## Ti3Ag (space group Pm-3n)
r2SCAN results
average DOS within approximately ±0.4 eV of the Fermi level: 1.168 states/eV per atom

## VTe2 (space group P-3m1)
rVV10 results
formation enthalpy: -0.2 eV/atom

## AlKSb (space group C2/m)
PBEsol results
directionally averaged hole effective mass (harmonic mean): 0.428 mₑ

## CuNi2 (space group P-3m1)
LDA results
net magnetic moment μ: 0.3 μ_B/atom

## CdCoNd2Mg (space group P4/mmm)
PET-OMat-S (machine-learned potential) results
bulk modulus B: 44 GPa

## Li2Au2SeS (space group C2/m), 2 + 2 superlattice
PBEsol results
formation enthalpy: -0.6 eV/atom

## AgKBr2 (space group Pmmm), 3/3 superlattice
PBEsol results
remark: doubtful
directionally averaged hole effective mass (harmonic mean): 1.687 mₑ

## YGe3 (space group Cmcm)
PBEsol results
V/N: 20 Å^3/atom

## GeC (space group Cmmm)
r2SCAN results
V/N: 16 Å^3/atom

## ordered Si0.5Ge0.5O2 (space group I-4), 3/3 superlattice
HSE06 results
directionally averaged hole effective mass (harmonic mean): 4.536 mₑ

## ordered Zr0.5Ti0.5Al3 (space group P4/nmm), 2/2 superlattice
PBEsol results
V/N: 16 Å^3/atom

## Hf3Pt2Ni (space group P21/m)
r2SCAN results
V/N: 18 Å^3/atom

## Sr2Cu2AlGaN2 (space group P4mm), 1 + 1 superlattice
PET-MAD-S 1.6 (machine-learned potential) results
formation enthalpy: -0.6 eV/atom

## ordered Ba0.5Sr0.5AuSi (space group P-6m2), 1/1 superlattice
SevenNet-l3i5 (machine-learned potential) results
bulk modulus B: 58 GPa

## GaCo2Ge (space group Fm-3m)
MACE-MPA-0 (machine-learned potential) results
formation enthalpy: -0.2 eV/atom

## LuOBr, sheet, two layers, parallel, Br over O
r2SCAN+D4 results
bilayer E_bind per unit area: 0.173 J/m^2

## PdAuIn3 (space group P2/c), 2 + 2 superlattice
PET-OMat-S (machine-learned potential) results
bulk modulus B: 66 GPa

## NbS2H, atomically thin sheet, two monolayers in the same orientation, sulfur above sulfur
rev-vdW-DF2 results
valence band maximum below the vacuum level: 6.6 eV

## Sn2Au3Ag3 (space group Pmm2), 1/1 superlattice
v2-sregTM results
theoretical E_g: 0.0 eV

## VNbZr2C2N2 (space group Pmm2), 1/1 superlattice
TPSS results
average DOS within approximately ±0.4 eV of the Fermi level: 0.418 states/eV per atom

## NbMgCaN3 (space group C2)
PBEsol results
formation enthalpy: -1.2 eV/atom

## Ca2AgN (space group Cmcm)
r2SCAN results
cell parameter a: 3.577 Å
unit-cell edge length b: 18.43 Å
c lattice constant: 4.921 Å
crystal density: 4.136 g/cc
average nearest-neighbor distance: 2.510 Å
average distance from Ag to its 2 nearest neighbors: 2.815 Å

## Os4YLa (space group F-43m), 1/1 superlattice
PBEsol results
bulk modulus B: 212 GPa

## Ta2LuYN4 (space group P-6m2), 2/2 superlattice
AM05 results
average DOS within approximately ±0.4 eV of the Fermi level: 0.042 states/eV per atom

## Cr3Si-type AuV3
PBEsol+DMFT results
largest local d moment surviving at long times in the paramagnet: 0.506 μB
largest instantaneous d-shell moment m_inst: 1.977 μB
ratio of the quasiparticle effective mass to the band mass: 1.501

## IrRh2Ga3 (space group P4/mmm)
r2SCAN results
formation enthalpy: -0.6 eV/atom

## AgTi4 (space group I4/mmm)
PBEsol results
V/N: 17 Å^3/atom

## RuFeBa2O6 (space group Fm-3m)
LAK results
remark: doubtful: it includes the strain energy of another functional's geometry
formation enthalpy: -2.3 eV/atom

## CdSiAsP (space group I212121), 1/1 superlattice
r2SCAN results
directionally averaged hole effective mass (harmonic mean): 0.238 mₑ

## ordered Hf0.5Zr0.25Ti0.25Si (space group Pm)
PBEsol results
V/N: 16 Å^3/atom

## AlGaB2N3Sb (space group R3m), 1 + 1 superlattice
optB88-vdW results
theoretical E_g: 0.0 eV

## Ni3GaTe2, sheet
HSE06+D3(BJ) results
work function: 4.5 eV